r2SCAN+rVV10 predicts that a Ge dangling bond back-bonded to three Si atoms near the SiO2/relaxed Si0.75Ge0.25(001) interface (0.5 Å into the Si0.75Ge0.25 from interface 2, total charge 0, reaction: Ge• + HF → Ge-F + H) (remark: one path at one site in one model; the released atom ends up bonded, not free; the products have a lower arrangement; not checked against measurements) has a backward barrier of 1.26 eV and an energy of reaction (final minus initial state) of 0.00 eV. HSE06-D3(BJ)//r2SCAN+rVV10 gives the etch step *Ga + *AsH + HF(g) + NH3(g) → *Ga-F + *AsH-H + NH3(g) (HF splitting its H-F bond over Ga and AsH, with NH3 as the proton's relay) on GaAs(100)-(2 × 2) As-dimer surface, each dimer holding one H (1.28 nm² cell) (remark: not checked against measurements; a higher saddle may lie on the way; a lower path may exist; the saddle covers only a later part of the step; the saddle covers only part of the step) a reverse barrier from the adsorbed products of 0.26 eV. rev-vdW-DF2//r2SCAN+rVV10 gives the etch step ClF(g) → Cl (on the site's own Si) + F (on a further Si and a further Si), with the surface's Si-Si parted (the first reaction of ClF near the Si-Si dimer bond of (*Si)2(*SiF)SiF) on (2×1)-reconstructed Si(100) surface with each dimer atom capped by a single F (1.18 nm² cell) (remark: r2SCAN+rVV10 missed its lab check on barriers; another bond may react more easily) a backward barrier of 3.57 eV. r²SCAN gives a single O vacancy in the near-interface region of an amorphous SiO2/(-201)-oriented β-Ga2O3 structure (1.7 Å into the β-Ga2O3 from interface 1, total charge 0, reaction: the O vacancy + H2 → 2 H on its cations) (remark: one path at one site in one model; not checked against measurements) a backward barrier of 1.95 eV. r²SCAN gives an interfacial O vacancy in Al-doped HfO2/SiO2 on Si(001) (0.2 Å into the amorphous HfO2 from interface 3, the second interface of SiO2 with HfO2, total charge +1, reaction: H in the O vacancy → the vacancy + H on a nearby anion) (remark: one path at one site in one model; an end point may not be fully relaxed; the products have a lower arrangement; not checked against measurements) a backward barrier of 0.44 eV and an energy of reaction (final minus initial state) of 1.71 eV. r2SCAN+rVV10 gives the reaction BH2* → BH* + H* (decomposition of an adsorbed fragment; the group's H moves to a surface Ge atom that is three or more bonds from its site, and its B atom bonds to a surface Ge atom that is two bonds from its site) at the two atoms of one dimer (Ge-BH2 and Ge-H) on otherwise clean Ge(001)-2×1 with its in-plane lattice constant strained by −1.5% (2.48 nm² cell) (remark: this method missed its lab check on barriers; a state with two lone dangling bonds may have a lower, spin-polarized form; the surface rearranged as it relaxed) a reverse activation barrier Ea(rev) of 1.54 eV. RPBE//r2SCAN+rVV10 gives the reaction Sn-O-H* + SiMe3(NMe2) → Sn-O-SiMe3* + HNMe2 (next cycle's ligand exchange; following O-H* + SnCl4 → O-SnCl3* + HCl and then O-SnCl3* + H2O → O-SnCl2(OH)* + HCl and then O-SnCl2(OH)* + H2O → O-SnCl(OH)2* + HCl and then O-SnCl(OH)2* + H2O → O-Sn(OH)3* + HCl; the grafted Sn is bonded to one O and one OH of the surface) on α-cristobalite SiO2(101) with 4.9 single silanols per nm² (1.63 nm² cell) (remark: r2SCAN+rVV10 missed its lab check on barriers; a barrierless path may exist; a higher saddle may lie on the way; the reference surface relaxed to a lower form; the saddle covers only a later part of the step; the saddle covers only part of the step; the starting fragment isn't quite the equation's) a reverse barrier from the adsorbed products of 0.82 eV. ωB97M-V//r2SCAN+rVV10 predicts that the reaction OH* + CF3COOH → O2CCF3* + H2O (surface group's replacement) on hydroxylated m-ZrO2(-111) (4.5 bridging OH nm⁻²) (1.33 nm² cell) (remark: not checked against measurements; a barrierless path may exist; a higher saddle may lie on the way; a lower path may exist; the product isn't quite the equation's; the saddle covers only a later part of the step; the saddle covers only part of the step) has a reverse barrier from the adsorbed products of 0.25 eV. r2SCAN+rVV10 gives the reaction GeH4(g) → GeH3* + H* (dissociative adsorption; GeH3 goes to the B atom and H to the Ge atom) at the two atoms of one dimer (bare Ge and bare B) on clean Ge(001)-(2×1) (2.56 nm² cell) (remark: this method missed its lab check on barriers; a barrierless path may exist; one fragment hasn't reached its own site; other bonds change too; the saddle may be that of another motion) a reverse activation barrier Ea(rev) of 0.94 eV. rev-vdW-DF2//r2SCAN+rVV10 predicts that the etch step (*N)2(*NH)Hf(NH2) + HF(g) → (*N)2(*NH)HfF + NH3(g) (HF replacing NH2; Hf in place of the reacting Si atom; the site also has a dative bond to *NH) on (0001) surface of β-Si3N4 terminated by NH2 (6.0 nm⁻²) and NH (6.0 nm⁻²) (1.50 nm² cell) (remark: r2SCAN+rVV10 missed its lab check on barriers; a higher saddle may lie on the way; the saddle covers only a later part of the step; the saddle covers only part of the step; the saddle may be that of another motion) has a reverse barrier from the adsorbed products of 0.21 eV. RPBE//r2SCAN+rVV10 predicts that the etch step *OH + *OH → *O + H2O(g) (H2O forming from OH and a neighbouring OH; once the site has reacted with 2 HCl) on uncovered (010) surface of beta-phase Ga2O3 (1.37 nm² cell) (remark: not checked against measurements; a higher saddle may lie on the way; the initial surface may have a lower form; the saddle covers only a later part of the step; the saddle covers only part of the step; the surface is metastable, as it has a lower form) has a reverse barrier from the adsorbed products of 0.57 eV. r2SCAN+rVV10 gives the etch step CCl4(g) → CCl3 (on 1 Ru) + Cl (on 1 Ru), where the CCl3 is held only through its Cl, with no bond from its C to the surface (CCl4 breaking its C-Cl bond) on clean RuO2(110) slab (1.18 nm² cell) (remark: not checked against measurements; a far lower form of the product probably exists; r2SCAN+rVV10's magnetism here may be an artefact) a barrier height for the reverse reaction of 0.04 eV.